compound; system; method; remark; binding energy of the Cu 2p3/2 photoemission line (zero at the Fermi level, calibrated using one measured line) [eV]; binding energy offset of the copper 2p3/2 photoemission peak from the substrate's own peak [eV]; initial-state part of BE(Cu 2p3/2) − BE(substrate Cu 2p3/2) [eV]; final-state term of ΔEB(Cu 2p3/2) relative to the substrate peak [eV]
bare Cu(110); "surface Cu atom (bonded to 7 Cu, and to Si of the adsorbate; 0.1 Å above the adsorbate-free surface's top heavy atom; one of 2 alike) beside the adsorbed product of the step SiMe3(NMe2) → SiMe3* + NMe2*, coverage 0.93 per nm²"; r²SCAN ΔSCF on r²SCAN+rVV10 geometries; "its lab check passed, but had no case like this; the product may have lower forms"; 932.60; -0.20; -0.38; 0.18